First-principles data

Cd2 Sb2 Zn1 (space group P3m1)
functional: PET-MAD-S 1.6 (machine-learned potential)
remark: without LO-TO splitting
highest zone-center phonon frequency: 149 cm⁻¹

Fe3 Ge4 Mn1 (space group R3)
functional: DFT (PBEsol)
density: 8.631 g/cm³
mean distance to the nearest neighbour: 2.352 Å
lattice constant a: 6.524 Å
lattice constant c: 8.032 Å
mean distance from the Ge site to its 13 nearest neighbours: 2.656 Å

lithium niobate-type magnesium metatitanate, +2% biaxial strain in the (0001) plane, other dimensions held
functional: hybrid DFT (HSE06)
remark: doubtful
mean electron effective mass: 1.82 electron masses

C₅H₅NO (space group P4₁2₁2), at 6 GPa
functional: MS1
mean electron effective mass: 2.22 electron masses